* bare Si0.5Ge0.5(100), with buckled dimers (p(2×2)), surface Si atom (bonded to 2 Si and Ge, and to N of the adsorbate; 0.7 Å below the adsorbate-free surface's top heavy atom) beside intact adsorbed N2H4, coverage 0.82 per nm²: r2SCAN+rVV10 (remark: one random arrangement of the alloy) Si–Si bond length 2.36 Å, interatomic distance between bonded Si and Ge atoms 2.51 Å, surface–adsorbate Si–N bond length 1.94 Å